Within TASK, CuAgCdSnSe4 (I-4) is found to have an electron effective mass of 0.07 mₑ.
Within AM05, AlPd6Ta (P4/mmm) is found to have a formation energy per atom of -0.62 eV per atom.
Within SOGGA11, RuSi4P4 (P1) is found to have a V/N of 16.6 Å³/atom.
Within B1WC, In3Sc2YS6 (C2/m) (using the YSc2In3Se6 cell parameters) is found to have a computed minimum vertical band gap of 1.971 eV.
Within DFT (PBEsol), InZnTiHf (P4mm) is found to have a bulk resistivity at room temperature of 33.2 μΩ-cm.
zincblende aluminum phosphide (F-43m) (ε_[111] = +3.6%, uniaxial) was studied in DFT (r2SCAN), where its energy difference ΔE with respect to the unstrained lattice equals 13.06 meV/atom and its uniaxial stress (+ tensile, − compressive) equals 5.654 GPa.
Within r²SCAN+SOC, Sn3Te4 (R-3m) is found to have a near-Fermi-level density of states (DOS, window half-width ≈ 0.2 eV) of 0.499 states/eV per atom.
CuAuAl2S4 (I-4) was studied in hybrid DFT (HSE06), where its formation energy per atom equals -0.85 eV per atom.
Within DFT (r2SCAN), MoZn3 (Pmm2) is found to have a crystal density of 8.355 g cm⁻³, an average distance from each atom to its closest neighbor of 2.686 Å, a lattice parameter along the a axis of 2.734 Å, a cell length b of 4.413 Å, a lattice constant c of 4.811 Å and an average distance from the Zn site to its 12 nearest neighbors of 2.743 Å.
Cd2Rh3Nb (P4/mmm) was studied in MS-PBEl, where its computed energy band gap equals 0.00 eV.
ZrTaC (C2/m) was studied in DFT-LDA (remark: doubtful: it includes the strain energy of another functional's geometry), where its formation energy per atom equals -0.59 eV per atom.
Within DFT (r2SCAN), AgKRbAs (P2_1/m) (remark: without LO-TO splitting) is found to have a highest optical phonon frequency at Γ of 220 cm^-1.
NbMoSe3Te (P3m1) was studied in HSE06+D3(BJ), where its formation energy per atom equals -0.75 eV per atom.
HgK2SiSe4 (I-42m) (ε_[001] = +1.2%, uniaxial) was studied in DFT (r2SCAN), where its lattice parameter along the a axis equals 8.011 Å, its lattice constant c equals 6.941 Å, its crystal density equals 4.644 g cm⁻³, its average distance from each atom to its closest neighbor equals 2.616 Å, its distance from potassium to the closest atom in its first coordination shell equals 3.332 Å and its distance from potassium to the furthest atom in its first coordination sphere equals 4.005 Å.
Within rVV10, Sn2CaBr6 (R-3m) is found to have a compression modulus of 19 GPa.
Within hybrid DFT (HSE06), Be3MgSe4 (P-43m) (remark: doubtful: it includes the strain energy of another functional's geometry) is found to have a mixing enthalpy with respect to F-43m MgSe and F-43m BeSe of 77.06 meV/atom.
Within DFT (PBEsol), PdPtNi2 (P4/mmm) (on the lattice of FePtNi2) (remark: without LO-TO splitting) is found to have a highest optical phonon frequency at Γ of 289 cm^-1.
Within M06-SX, ZnMg5O6 (R32) ((0001) in-plane biaxial strain of -1%) is found to have a computed minimum vertical band gap of 4.970 eV.
Within hybrid DFT (HSE06), B4N2AsP (Pm) (remark: doubtful) is found to have a computed energy band gap of 0.44 eV.
Bi2Ni (C2/m) was studied in HSEsol, where its V/N equals 22.7 Å³/atom.
AgSn2 (Fm-3m) (+0.8% biaxial strain in the (111) plane) was studied in DFT (PBEsol) (remark: without LO-TO splitting), where its highest optical phonon frequency at Γ equals 123 cm^-1.
Al3NiCu2 (P4/mmm) was studied in hybrid DFT (HSE06) (remark: without LO-TO splitting), where its highest optical phonon frequency at Γ equals 366 cm^-1.
Within DFT (r2SCAN), TlNaSe2 (R3m) is found to have a crystal density of 6.192 g cm⁻³, an average distance from each atom to its closest neighbor of 2.907 Å, a lattice parameter along the a axis of 4.063 Å, a lattice constant c of 21.68 Å and an average distance from the Tl site to its 6 nearest neighbors of 2.857 Å.
Zn3CdSeTe3 (Amm2) was studied in DFT-LDA, where its V/N equals 27.4 Å³/atom.
Li3H3I2ClBr3 (Cm) ((001) in-plane biaxial strain of +1%) was studied in DFT (r2SCAN), where its lattice parameter along the a axis equals 7.351 Å, its cell length b equals 12.89 Å, its lattice constant c equals 7.553 Å, its crystal density equals 2.908 g cm⁻³, its average distance from each atom to its closest neighbor equals 2.004 Å and its distance from bromine to the closest atom in its first coordination shell equals 2.416 Å.
MgSr3O (Pm-3m) was studied in SevenNet-l3i5 (machine-learned potential), where its compression modulus equals 31 GPa.
Within sX-LDA, InAsS3 (C2/m) is found to have a computed minimum vertical band gap of 1.630 eV.
ZnCdSi2SbP3 (P1) (under 6 GPa) was studied in MACE-MPA-0 (machine-learned potential) (remark: without LO-TO splitting), where its highest optical phonon frequency at Γ equals 472 cm^-1.
Mg2Si2Bi3Sb (C2) was studied in hybrid DFT (HSE06), where its computed energy band gap equals 0.51 eV.
Within WC, Ni2FeS4 (C2/m) (using the FeNi2Se4 cell parameters) is found to have a computed energy band gap of 0.00 eV.
Within SevenNet-l3i5 (machine-learned potential), PtCdH6 (R-3) (using the PdPtH6 cell parameters) is found to have a softest optical mode frequency at q = 0 (negative if unstable) of 51.46 cm^-1.
ZnNiLa2 (Amm2) (under 3 GPa) was studied in DFT (PBEsol), where its computed energy band gap equals 0.00 eV.